crystal; theory; remark; harmonic-oscillator adsorption free energy at 10 Pa, 200 °C [eV]; harmonic-oscillator adsorption free energy at 10 Pa, 300 °C [eV]; harmonic-oscillator adsorption free energy at 10 Pa, 400 °C [eV]
CH3NCH2 on Al-terminated D0₂₃-ZrAl3(110); RPBE//rev-vdW-DF2; the same calculation in rev-vdW-DF2 missed its lab check on binding energies; 0.70; 0.98; 1.26
NH3 adsorbed on Al/Ru-terminated RuAl(110); RPBE//rev-vdW-DF2; the same calculation in rev-vdW-DF2 missed its lab check on binding energies; 0.50; 0.71; 0.92